First-principles data

With DFT-PBEsol, we obtain for iron palladium (FePd) (space group #166) a unit-cell edge length a of 2.674 Å, a c-axis lattice parameter of 12.86 Å, a calculated density of 10.15 g/cm^3, an average nearest-neighbor distance of 2.641 Å and a closest atom–atom distance of 2.641 Å.

With DFT (r2SCAN), we obtain for C substituting for B (9-fold site) in Ta3B4 (space group Immm) (1 in 20) a unit-cell edge length a of 3.125 Å, a lattice constant b of 3.285 Å, a c-axis lattice parameter of 13.99 Å, a mean distance between the dopant and its 2 nearest neighbours of 1.831 Å and a relative variation of the volume per atom of -0.439 %.

Calculations on In substituting for Mo in TaMoS2Se2 (space group P-6m2) (1 in 4) with PBE+D3(BJ) yield a unit-cell edge length a of 3.366 Å, a c-axis lattice parameter of 12.23 Å, a mean distance between the dopant and its 6 nearest neighbours of 2.597 Å and a relative variation of the volume per atom of 3.910 %.

With DFT-PBE, we obtain for ordered Cd0.5Zn0.5S0.5Se0.5 (space group #25) a unit-cell edge length a of 4.075 Å, a lattice constant b of 4.124 Å, a c-axis lattice parameter of 5.886 Å, a calculated density of 4.850 g/cm^3, an average nearest-neighbor distance of 2.463 Å and a mean Zn–neighbor distance (4 nearest neighbors) of 2.443 Å.